| Compound | Symmetry | System | Method | Remark | Result |
|---|---|---|---|---|---|
| HfO₂ (polar orthorhombic Pca2₁) doped with Sm on 18.8% of the cation sublattice and charge-balanced by vacancies on 4.69% of O sites | - | stress-free, one quasi-random Hf26Sm6O61 cell, single domain, axis 1 the long one and 3 along the polarization as counted from fluorite | DFT-PBEsol | not checked against measurements; the polar phase is strongly distorted | elastic stiffness constant C44 74 GPa; elastic stiffness constant C55 62 GPa; elastic stiffness constant C66 76 GPa |
| amorphous InGaZnO₄ quenched at 3 K/ps | - | O atom (bonded to 3 Ga; to 2 Ga and 1 Zn without the defect; 1.46 Å from the defect) at an O vacancy (charge +2; the missing O was bonded to 3 Ga; nearest metals Ga at 1.7 Å, Ga at 2.1 Å, Ga at 2.7 Å, Ga at 2.7 Å and In at 3.3 Å) | LAK on r2SCAN geometries | such values missed their lab check; a learned potential made the glass; includes a lasting rearrangement of the glass | ¹⁷O quadrupolar coupling constant C_Q 4.89 MHz |
| cubic rocksalt (B1) Ga₀.₇₅Sc₀.₂₅N with 16.7% lutetium substitution on the cation sublattice | - | stress-free, one quasi-random Ga28Sc12Lu8N48 cell | DFT-PBEsol | the same calculation in HSE06 missed its lab check | calculated band gap (counting any defect levels) 1.3 eV |
| Ga₂O₃ with an amorphous structure | - | O atom (neighbours Ga at 1.86 Å (which has 4 O), Ga at 1.90 Å (4 O), Ga at 1.94 Å (5 O)), defect-free, quenched sample 4, 1 eV broadening, energy scale calibrated to ZnO's measured peak | r2SCAN with a full core hole | not checked against measurements; a learned potential made the glass | O K-edge absorption intensity at the top of peak 1 of 2 (as a cross section) 1.72 Mb; cross section at the 2nd of 2 maxima in the O K-edge NEXAFS 0.98 Mb |
| θ-copper dialuminide | I4/mcm | - | RPBE + Boltzmann transport | the same calculation in r2SCAN missed its lab check | phonon-limited electrical resistivity along a at 295 K 5.68 μΩ cm; ρ_ph along the c axis at 295 K 5.32 μΩ cm; direction-averaged phonon-limited resistivity at 295 K 5.55 μΩ cm |
| amorphous SiO₂ on the (010) surface of β-Ga₂O₃ | - | O atom (bonded to 3 Ga at 1.84 to 1.93 Å; 5.5 Å into the β-Ga2O3 from the interface) in a stack | DFT-HSE06 | one small model of the interface | IAO partial charge on O in the ground state -0.77 e |
| freestanding (101)-oriented rutile TiO₂ (P42/mnm) film 6 cation layers thick | - | 2×1 cell, with 2 × (O added as a peroxide) on each face per 50 Å² cell | one-shot HSE06 on r2SCAN+rVV10 orbitals and geometries | not checked against measurements; these methods wrongly put other TiO2 phases below rutile | E_rel (refs. bulk P42/mnm rutile and free O₂, 0 K) 377.6 meV per cation |
| removal of CO from gaseous Pt(CO)₂(OH₂) to leave Pt(CO)(OH₂) | - | - | B2GP-PLYP-D3(BJ)//ωB97X-D3(BJ) | not checked against measurements | bond dissociation energy D_0 0.96 eV |
| aminated m-HfO₂(001) (3.8 μ-NH₂ nm⁻², 3.8 μ-OH nm⁻²) | - | C atom (in C2H3O2; bonded to 2 O and C) of reacted acetic acid (split into C2H3O2 (on Hf) and H (on N)), coverage 0.95 per nm² | HSE06 ΔSCF on r2SCAN+rVV10 geometries | its lab check passed, but had no case like this; the surface is metastable, as it has a lower form; other products may be lower; less sure, as electrons probably drifted into a level that the hole pulls down | C 1s core-electron binding energy (CEBE) from the adsorbate-free substrate's vacuum level on a scale anchored to one measured line 293.42 eV |
| amorphous mixed oxide of indium, gallium and zinc in the atomic proportions 2:1:1 | - | In atom (bonded to 5 O; 2.95 Å from the defect) at an O vacancy holding two H (charge +2; as one H on metal and a hydroxyl; the missing O was bonded to 4 In; nearest metals In at 2.0 Å, In at 2.3 Å, In at 2.4 Å, In at 2.7 Å and In at 3.6 Å) | DFT-r2SCAN | such values missed their lab check, which had only other elements; a learned potential made the glass | nuclear quadrupole interaction constant C_Q(¹¹⁵In) 173 MHz; quadrupolar asymmetry parameter η_Q 0.88 |
| layered hexagonal AlN held planar, containing substitutional oxygen on 12.5% of anion sites compensated by vacancies on 4.17% of cation sites | - | stress-free, Al46N42O6 cell | HSE06 on r2SCAN+rVV10 geometries | not checked against measurements | VBO vs. wurtzite phase, anion-site alignment 0.06 eV; lowest unoccupied level relative to that of the wurtzite phase, aligned at the anions 0.36 eV |
| the aqueous cleavage of the Si-O bond of Si(OH)3-OPO(OH)2 (a cluster model of phosphosilicate glass) by HF2⁻ | - | 3 further explicit waters, etchant at 1 mol/L, associative path | ωB97M-V/C-PCM//B3LYP-D4 | this method missed its lab check | Gibbs free energy of association of the separated reactants into the reactant complex at 25 °C -19.8 kJ mol⁻¹; Gibbs energy change at 25 °C on going from the separated reactants to transition state 1 (Si-F formation accompanied by 2 H transfers) -0.4 kJ mol⁻¹; Gibbs free energy of the intermediate (adduct) relative to the separated reactants at 25 °C -39.3 kJ mol⁻¹; Gibbs free energy change ΔG on going from the separated reactants to the second TS (Si–O scission) at 25 °C -2.2 kJ mol⁻¹; relative Gibbs energy of the post-reaction complex (25 °C, separated reactants as zero) -29.8 kJ mol⁻¹ |